1. Si-substituted Pca2₁ Hf0.25Zr0.75O2, 3.12% of cation sites, zero stress, single Zr24Hf7SiO64 SQS, homogeneous polarization switching via the tetragonal phase: r2SCAN+rVV10 (remark: this method missed its lab check; real films switch at far lower fields) homogeneous-switching coercive field from the path's steepest slope, forward 6.8 MV/cm, intrinsic coercive field for backward switching, from the steepest slope of the energy path 6.6 MV/cm
2. clean Ti(0001) surface, surface Ti atom (bonded to 11 Ti, and to Mo and Cl of the adsorbate; 0.3 Å below the adsorbate-free surface's top heavy atom) beside the adsorbed product of the step MoCl5 → MoCl4* + Cl*, coverage = 0.84/nm2: r2SCAN ΔSCF on r2SCAN+rVV10 geometries (remark: its lab check passed, but had no case like this; the product may have lower forms) Ti 2p3/2 binding energy (referenced to the Fermi level, calibrated to one measured line) 453.38 eV, binding energy offset of the titanium 2p3/2 photoemission peak from the substrate's own peak -0.35 eV, Ti 2p3/2 CLS in the initial-state approximation, relative to the substrate peak -0.45 eV, final-state (screening) contribution to the Ti 2p3/2 binding energy shift from the substrate line 0.10 eV
3. gallium monoarsenide, v_Ga-B_Ga pair, charge -2, spin 1/2, about Cs symmetry, nucleus: Ga with 4 As at 2.45 to 2.49 Å, 5.76 Å from the atom with the most spin: r2SCAN on HSE06 geometries net unpaired spin inside the atomic Voronoi polyhedron 0.018 electrons
4. clean Mo(110) surface, band of the symmetric Mo-F stretch of F bonded to three Mo (3 modes per cell) at the reacting site after the step WF4* → WF3* + F* (earlier: WF6 dissociates at its bond to F, then the fragment gives F to the face), 1.1 nm² supercell: r2SCAN+rVV10 (remark: the product may have lower forms) ⟨d⟩ of the stretching bonds 2.176 Å, interatomic force constant along the bond axis, from the Cartesian Hessian 6.0 eV/Å²
5. elementary step CH3CHCHNCH3* → CH3CCHNCH3* + H* on the Al/Cu-terminated θ-CuAl2(101) surface: RPBE//rev-vdW-DF2 Ea from the adsorbed reactant 1.13 eV
6. clean TiN(100), F atom (in F5W; bonded to W, and to Ti of the surface; one of 4 alike) of the adsorbed product of the step WF6 → WF5* + F*, coverage = 0.86/nm2: PBEsol ΔSCF on r2SCAN+rVV10 geometries (remark: not checked against measurements; the program warned about the relaxation's electronic state; the product may have lower forms) ΔBE(F 1s) vs. F bonded to W in WF6(g) (adsorbate-free surface work function Φ added) -5.31 eV
7. otherwise H-passivated Ge(001)-2×1 surface, reaction GeH2* → Ge* + H2(g) (elimination from an adsorbed fragment; the group's H leaves with one of its own H atoms) bridging the two atoms of one dimer (Ge and Ge), surface cell area 2.56 nm²: HSE06-D3(BJ)//r2SCAN+rVV10 with a CCSD(T) cluster correction (remark: not checked against measurements; the surface rearranged as it relaxed) reaction energy to the separated products 0.57 eV, reaction energy with products still adsorbed 0.53 eV, product desorption energy 0.04 eV
8. cubic scandium(III) oxide in Ia-3, cubic, Ti_i: r2SCAN with HSE06 band edges (remark: a lower state may be missing; less sure for a partly filled d or f shell; a charge may not be stable; the host's gap may be too narrow) (1−/2−) level relative to the valence band maximum 5.54 eV, (1−/2−) level's depth below the conduction band minimum 0.16 eV
9. reaction 2 WOCl4(g) + 3/2 Si2H6(g) → W(s) + WO2Cl2(g) + 3 SiCl2(g) + 9/2 H2(g): optB88-vdW//rev-vdW-DF2 (remark: this method missed its lab check, putting depositions too far uphill) reaction energy without zero-point or thermal corrections 1.33 eV, Gibbs free energy of reaction at 200 °C and 1 bar partial pressure of each gas -2.16 eV, Gibbs free energy of reaction at 300 °C and 1 bar partial pressure of each gas -2.82 eV, Gibbs free energy of reaction at 400 °C and 1 bar partial pressure of each gas -3.47 eV
10. Al2O3 on cation-terminated In0.5Ga0.5As(001), O vacancy (charge +2; 0.8 Å into the amorphous Al2O3 from the interface; nearest its centre are In at 2.5 Å, Al at 2.9 Å and O at 2.9 Å) in a stack: PBEsol on HSE06 geometries (remark: atoms' shifts narrowly missed their lab check; one small model of the interface; the alloy is an ordered stand-in; atoms move off their sites) initial-state O 1s XPS shift produced by the defect at a single atomic site 3.3 Å from its center 0.42 eV, initial-state O 1s XPS shift produced by the defect at a single atomic site 3.4 Å from its center 0.56 eV, initial-state O 1s XPS shift produced by the defect at a single atomic site 3.7 Å from its center 0.50 eV, initial-state As 3d XPS shift produced by the defect at a single atomic site 3.7 Å from its center 0.50 eV, initial-state As 3d XPS shift produced by the defect at a single atomic site 3.8 Å from its center 0.52 eV, initial-state Al 2p XPS shift produced by the defect at a single atomic site 3.9 Å from its center 0.88 eV
11. (0001)-oriented α-Al2O3 with its surface hydroxylated to 15.3 bridging OH per nm², C atom (in C2H6AlO; bonded to 3 H and O) of the adsorbed product of the step O-AlMe2* + H2O2 → O-AlMe(OMe)* + H2O (earlier: AlMe3 monomer binds at O-H and loses Me as CH4), coverage = 0.73/nm2: HSE06 ΔSCF on r2SCAN+rVV10 geometries (remark: not checked against measurements; the product may have lower forms) C 1s core-electron binding energy shift (ΔCEBE) relative to C attached to 3 H and Al in an isolated Al(CH3)3 molecule 1.01 eV
12. zinc-blende InP in F-43m, Nb on In's site, charge +2, atom: In with 4 P at 2.54 to 2.66 Å, 4.2 Å from the defect: PBEsol ΔSCF on r2SCAN geometries (remark: such values missed their lab check, which had only other elements; one k-point can split like atoms by about 0.3 eV) EB(In 3d) − EB(In 3d, perfect crystal) 0.48 eV
13. otherwise H-covered 4H-SiC(0001), reaction H(g) + Cl* → HCl(g) (abstraction by a radical) at a surface Si atom, a neighbouring Si bears H, 0.98 nm² cell: transition-state theory on ωB97M-V//r2SCAN+rVV10 with a CCSD(T) cluster correction (remark: r2SCAN+rVV10 missed its lab check on barriers) log10 of the gas-surface reaction rate in s⁻¹ per free site at a reactant gas pressure of 1 Torr and 1100 °C 2.5, log10 of the gas-surface reaction rate in s⁻¹ per free site at a reactant gas pressure of 1 Torr and 1350 °C 3.0, log10 of the gas-surface reaction rate in s⁻¹ per free site at a reactant gas pressure of 1 Torr and 1600 °C 3.4
14. gallium(III) antimonide, S_Sb, charge +1, Td symmetry, local vibrational mode: the only one, mostly of atoms other than the defect's S, in a phonon gap: r2SCAN (remark: its lab check passed, but had no case like this) harmonic vibrational wavenumber 169 cm^-1, harmonic vibrational frequency (64-site supercell, single k-point) 169 cm^-1
15. first transition state in the aqueous oxidation of the Ge-Si bond of GeH2-Si on an edge of a ten-atom cage cut from silicon and capped with H, as on a (100) face, with Si elsewhere (a cluster model of SiGe) by H2O2, 3 further explicit waters, etchant at 1 mol/L, multistep oxidation; at this point: Si-O forms and 2 H transfers: B3LYP-D4/C-PCM germanium–silicon separation along the bond to the leaving group 2.573 Å, imaginary-mode frequency νi (magnitude) 489 cm^-1
16. reaction HCOOH* → HCO* + OH* on Ru(0001) precovered with 3.1 Me-amd per nm², 1.59 nm² cell, Me-amd: N,N'-dimethylacetamidinate: optB88-vdW//rev-vdW-DF2 (remark: the same calculation in rev-vdW-DF2 missed its lab check on clean surfaces' barriers; it binds differently on the clean surface; the clean surface's cell may differ in width) transition-state destabilisation relative to the clean surface, both energies referenced to the gas (positive = less stable) 0.56 eV
17. O_N at an interfacial N dangling bond with Si2Ga back-bonds in Si3N4 on the polar faces of GaN, amorphous Si3N4 on GaN(0001) (Ga face), interface no. 1, 1.3 Å from the interface into the Si3N4: HSE06 (remark: one site in one model) net spin moment of the cell at charge 0 0.00 μ_B, distance from the O atom to its nearest bonded neighbor, Si, in the 0 charge state 1.671 Å, IAO charge on the oxygen atom (q = 0) -0.85 e
18. hexagonal lanthanum(III) oxide in P-3m1, trigonal, Cu_La, N↑ − N↓ equivalent to 1 μB at q = -1 and 0 μB at q = -2: r2SCAN (remark: it has rearranged away from the named sites; one vibration describes it poorly; such values missed their lab check) Huang–Rhys factor on the q = -1 potential energy surface, starting from the q = -2 structure 50, 1D effective phonon energy ħΩ, charge -1, -1/-2 CCD 25 meV, Huang–Rhys factor on the q = -2 potential energy surface, starting from the q = -1 structure 74, 1D effective phonon energy ħΩ, charge -2, -1/-2 CCD 22 meV, spectral width of the emission at T = 0 K (e⁻ capture, initial q = -1) 0.44 eV
19. wurtzite GaN in P63mc, Cd on Ga's site next to interstitial Li, charge +1, spin 1/2, about Cs symmetry, nucleus: Ga with 4 N at 1.94 Å, 1.94 Å from the atom with the most spin, mean of 2 alike: DD-PBE0 on HSE06 geometries (remark: the isotropic part lacks core polarization) A_iso(⁶⁹Ga) -86.9 MHz, ⁶⁹Ga anisotropic hyperfine parameter b (A∥ = a + 2b) 2.36 MHz
20. amorphous Ga2O3, O atom (bonded to 3 Ga; 3.49 Å from the defect) at an O vacancy holding two H (charge 0; as two H on metals; the missing O was bonded to 3 Ga; nearest metals Ga at 1.8 Å, Ga at 1.9 Å, Ga at 2.0 Å, Ga at 2.8 Å and Ga at 3.2 Å): LAK on r2SCAN geometries (remark: such values missed their lab check; a learned potential made the glass) ¹⁷O QCC (C_Q) 6.95 MHz
21. NbBr5 adsorbed on the Si-terminated (10-12) face of NbSi2 after preadsorption of 3.3 N(CH3)2 species per nm², 1.53 nm² surface supercell: RPBE//rev-vdW-DF2 (remark: the same calculation in rev-vdW-DF2 missed its lab check on clean surfaces; the layer rearranges into a higher form than its reference, and a lower one may exist; it may split as it lands; the search may have missed a lower arrangement of the layer) energy of adsorption (negative = exothermic) 1.14 eV
22. indium zinc oxide (amorphous, 1 In per 5 Zn), Zn atom (neighbours O at 1.87, 1.93 and 2.15 Å; H at 1.76 Å; nearest metal Zn at 2.58 Å; 1.76 Å from the defect) at an O vacancy holding one H (charge -1; as H on metal; the missing O was bonded to 4 Zn; nearest metals Zn at 1.9 Å, Zn at 1.9 Å, Zn at 2.0 Å, Zn at 2.5 Å and In at 3.0 Å): HSE06 on r2SCAN geometries (remark: such values missed their lab check; a learned potential made the glass; it may ionize in a larger cell; metals trap two of the electrons, and in HSE06 such forms are almost never as stable as charge +1) ⁶⁷Zn quadrupolar coupling constant C_Q -28.3 MHz, electric-field-gradient (EFG) asymmetry η 0.76
23. WCl6* dissociation into WCl5* and Cl* on the Si-terminated (112) surface of tetragonal WSi2 with 7.2 preadsorbed H atoms per nm², 1.24 nm² surface supercell: optB88-vdW//rev-vdW-DF2 (remark: the same calculation in rev-vdW-DF2 missed its lab check on clean surfaces' barriers; the layer rearranges into a higher form than its reference, and a lower one may exist; a ligand has nearly left the adsorbed molecule; no saddle, and the path may rise further) forward barrier on the proposed reaction coordinate, measured from the adsorbed reactant 0.21 eV
24. monoclinic hafnium dioxide in P21/c, monoclinic, Ta_Hf-Al_Hf pair, charge -1, spin 1/2, about C1 symmetry, nucleus: Hf with 7 O at 2.03 to 2.25 Å, 3.38 Å from the atom with the most spin: DD-PBE0 on HSE06 geometries (remark: hardly checked against measurements for such a metal; the isotropic part lacks core polarization) isotropic hyperfine coupling constant of ¹⁷⁷Hf 23.9 MHz, ¹⁷⁷Hf anisotropic hyperfine parameter b (A∥ = a + 2b) -0.48 MHz